First-principles data

crystal  symmetry  method  remark  average electron effective mass [m0]
NaSbF6  R-3  r2SCAN  -  0.89
In2Ga4AlP7  Imm2  TASK  -  0.34
BaSrAuAs  F-43m  LDA  -  0.10
NaIn3P2S2  P-4m2  PBEsol  -  0.12
SiPtO4  I41md  r2SCAN  -  0.55
CsAgHgSe2  I-4m2  r2SCAN  -  0.15
Na2GeMoN4  I-4  PBEsol  -  0.68
Na2Al2STeSe2  C2  PBEsol  -  0.22
AgCdAlS3  Cm  r2SCAN+SOC  -  0.21
TlCu3O2  P2  r2SCAN  -  0.16
CuAgAl2C2O2Cl8  P1  rVV10  doubtful  4.03
Bi2OSe2  Cmc21  PBEsol  -  0.29